DFT results

Within DFT-HSE06, scheelite-type AgTcO4 (space group I41/a) is found to have a computed electronic band gap of 2.55 eV.